SbO$_{5}$As (P2$_{1}$2$_{1}$2$_{1}$, orthorhombic); r2SCAN+rVV10; bulk modulus B 66 GPa
CsK2Sb (Fm-3m); r2SCAN+rVV10; bulk modulus B 16 GPa
Laves phase Bi$_{2}$Cs (Fd-3m, cubic); r2SCAN+rVV10; bulk modulus B 32 GPa
zinc titanium nitride (ZnTiN$_{2}$) (Cm, monoclinic); r2SCAN+rVV10; bulk modulus B 171 GPa
α-diplatinum silicide; r2SCAN+rVV10; bulk modulus B 236 GPa
Nb$_{3}$TiSe$_{2}$ (C2/m, monoclinic); r²SCAN; bulk modulus B 117 GPa
Hf$_{2}$ScCdN$_{2}$ (P6$_{3}$/mmc, hexagonal); r²SCAN; bulk modulus B 157 GPa
Zr$_{4}$Ge$_{3}$Si$_{5}$ (Amm2, orthorhombic); r²SCAN; bulk modulus B 125 GPa
InIrTi$_{2}$ (I4/mmm, tetragonal); r²SCAN; bulk modulus B 135 GPa
Ga$_{4}$HgAs$_{4}$Se (R3m, rhombohedral); r2SCAN+rVV10; bulk modulus B 70 GPa
Cr$_{3}$Si$_{5}$B (Cmcm, orthorhombic); r²SCAN; bulk modulus B 212 GPa
PtNi$_{9}$W$_{2}$ (I4/mmm, tetragonal); r²SCAN; bulk modulus B 254 GPa
In8W7Se15S7 (P3); r²SCAN; bulk modulus B 25 GPa
Ta$_{4}$MnAg$_{5}$Cs$_{10}$Te$_{20}$ (C2/c, monoclinic); r2SCAN+rVV10; bulk modulus B 16 GPa
Bi$_{2}$CaO$_{6}$ (P4$_{2}$/mnm, tetragonal); r²SCAN; bulk modulus B 126 GPa
B2AsP (R3m); r2SCAN+rVV10; bulk modulus B 157 GPa
Rh$_{2}$YSi$_{2}$ (I4/mmm, tetragonal); r²SCAN; bulk modulus B 165 GPa
CsSi$_{2}$BO$_{6}$ (I4$_{1}$/acd, tetragonal); r²SCAN; bulk modulus B 94 GPa
Rh$_{31}$OsGe$_{16}$ (Pm, monoclinic); r²SCAN; bulk modulus B 210 GPa
Ti$_{11}$Ba$_{4}$O$_{26}$ (P1, triclinic); r²SCAN; bulk modulus B 128 GPa
NiCu$_{2}$Si (P-3m1, trigonal); r²SCAN; bulk modulus B 161 GPa
CeLaO$_{2}$ (R-3m, rhombohedral); r²SCAN; bulk modulus B 130 GPa
Al39HfN40 (Cm); r²SCAN; bulk modulus B 207 GPa
Mg$_{2}$Tl$_{2}$S$_{3}$ (R-3m, rhombohedral); GGA-PBEsol; bulk modulus B 29 GPa
Hf$_{2}$ScGe$_{3}$ (Pnma, orthorhombic); r²SCAN; bulk modulus B 121 GPa
Ti5BSb3 (P63/mcm); r²SCAN; bulk modulus B 126 GPa
AlBiI$_{4}$Br$_{2}$ (P-1, triclinic); r2SCAN+rVV10; bulk modulus B 10 GPa
Al$_{2}$Sr$_{2}$Ge$_{2}$Te (R-3m, rhombohedral); r²SCAN; bulk modulus B 51 GPa
Hf$_{16}$CsSi$_{16}$Sb$_{9}$Te$_{7}$ (Cm, monoclinic); r2SCAN+rVV10; bulk modulus B 42 GPa
Pb$_{2}$PtPd$_{4}$Hf (I4/mmm, tetragonal); r²SCAN; bulk modulus B 63 GPa
Au$_{8}$Sc$_{7}$LaGe$_{8}$ (P3m1, trigonal); r²SCAN; bulk modulus B 107 GPa
Sc$_{4}$Au$_{3}$AgO$_{8}$ (R-3m, rhombohedral); GGA-PBEsol; bulk modulus B 146 GPa